DFT results

r2SCAN+rVV10 run on hexagonal ZnTe (P6_3mc), Fe_Zn, 25% Fe-doped finished: net magnetic moment of the simulation cell (spin only) = 3.929 μ_B, maximum spin magnetic moment on a single atom = 3.459 μ_B
r2SCAN run on Ti2Sn3S6Se4 (P3m1), neutral S vacancy (site 2 of 6), 45-atom cell (remark: doubtful) finished: net magnetic moment of the simulation cell (spin only) = 2 μ_B
r2SCAN+D4 run on Na2AgCl3 (I4/mmm), neutral Na vacancy, 30-atom cell (remark: doubtful) finished: net magnetic moment of the simulation cell (spin only) = 0.994 μ_B
r2SCAN run on tetragonal FeCs3Br5 (I4/mcm), Cl_Br (next to 1 Fe), 1 of 20 replaced finished: net magnetic moment of the simulation cell (spin only) = 16 μ_B, maximum spin magnetic moment on a single atom = 3.509 μ_B
HSEsol run on MgFeSn2O6 (R3), neutral Sn-on-Fe antisite, 40-atom cell finished: net magnetic moment of the simulation cell (spin only) = 12 μ_B, maximum spin magnetic moment on a single atom = 3.553 μ_B
mBEEF run on Al4CN2O (I-42m), neutral N-on-C antisite, 40-atom cell (remark: doubtful) finished: net magnetic moment of the simulation cell (spin only) = 0.407 μ_B, maximum spin magnetic moment on a single atom = 0.004 μ_B
HSE06 run on NaLiSn2Br6 (R3), neutral Li-on-Sn antisite (site 1 of 2), 30-atom cell (remark: doubtful) finished: net magnetic moment of the simulation cell (spin only) = 1 μ_B, maximum spin magnetic moment on a single atom = 0.253 μ_B
r2SCAN run on half-Heusler IrHfSb, Nb_Hf, 1 of 16 replaced finished: net magnetic moment of the simulation cell (spin only) = 0.926 μ_B, maximum spin magnetic moment on a single atom = 0.605 μ_B
BLYP run on pyrite-type SiN2, Cu_Si, 1 of 8 replaced finished: net magnetic moment of the simulation cell (spin only) = 1 μ_B, maximum spin magnetic moment on a single atom = 0.376 μ_B
r2SCAN run on Ruddlesden–Popper Sr3Ti2O7 (I4/mmm), Na substituting for Sr (12-fold site), 1 in 6 finished: net magnetic moment of the simulation cell (spin only) = 0.999 μ_B, maximum spin magnetic moment on a single atom = 0.176 μ_B
BLYP run on rhombohedral Al3CrZn2O8 (R-3m), V_Zn^0, 28-atom supercell finished: net magnetic moment of the simulation cell (spin only) = 4 μ_B, maximum spin magnetic moment on a single atom = 2.227 μ_B
LDA run on wolframite-type MoMgO4, Pd_Mo, 1 of 4 replaced finished: net magnetic moment of the simulation cell (spin only) = 2 μ_B, maximum spin magnetic moment on a single atom = 0.510 μ_B
PBEsol run on orthorhombic Y2CsF7 (Cmmm), O_F (site 2 of 3), 1 of 21 replaced finished: net magnetic moment of the simulation cell (spin only) = 1 μ_B, maximum spin magnetic moment on a single atom = 0.866 μ_B
r2SCAN run on monoclinic AgRb2Cl7 (C2/m), V_Cl^0 (next to 2 Cl), 40-atom supercell finished: net magnetic moment of the simulation cell (spin only) = 1 μ_B, maximum spin magnetic moment on a single atom = 0.358 μ_B
HSE06 run on In3Ga5P2Sb6 (Pmm2), neutral P vacancy (next to 4 Ga), 32-atom cell (remark: doubtful) finished: net magnetic moment of the simulation cell (spin only) = 0.000 μ_B, maximum spin magnetic moment on a single atom = 0.000 μ_B
PBEsol run on monoclinic AlBi2ScO6 (P2_1/c), Si_Bi, 1 of 8 replaced finished: net magnetic moment of the simulation cell (spin only) = 1 μ_B